At the LDA level, VPd₂Zn [No. 123] shows a DOS within ~0.2 eV of EF of 0.639 states/eV per atom and a mean magnitude of the group velocity on the Fermi surface of 3.858 10⁵ m/s. At the MACE-MPA-0 (machine-learned potential) level, ordered In₀.₂Ga₀.₂Al₀.₆Sb [No. 160] shows a formation energy of -0.1 eV atom⁻¹. At the rVV10 level, Bi2Te3-type diindium tritelluride shows a DOS within ~0.4 eV of EF of 0.393 states/eV per atom. According to OFR2, forsterite (magnesium orthosilicate) (remark: doubtful: it includes the strain energy of another functional's geometry) has a formation energy of -2.9 eV atom⁻¹. As measured, it has a formation enthalpy of -2174 kJ/mol (298 K). According to r²SCAN, the (0 1 0) facet of cementite-type Cr₃C (6.6 Å thin film) (remark: doubtful) has a WF of 4.2 eV. According to PBEsol+DMFT, a neutral vacancy on the iron sublattice (site 1 of 2) in Ba₂LaFe₃O₉ [No. 164] (supercell of 45 atoms) has a maximum dynamically screened moment of a d shell in the paramagnetic state of 3.970 Bohr magnetons and a largest instantaneous d-shell magnetic moment of 4.101 Bohr magnetons. According to BEEF-vdW, a slab cut parallel to the (101̄1) plane of Ti₄Mo₃ (slab thickness ca. 11 Å, Miller indices {433} in the underlying cubic lattice, Hf substitution at the outermost Ti positions) has a WF of 3.3 eV. At the HISS+SOC level, a slab cut parallel to the (001) plane of Au₃Cu₂ (film thickness ca. 13 Å, Miller indices {111} in the underlying tetragonal lattice, Zn substitution at the outermost Au positions) shows a WF of 4.6 eV.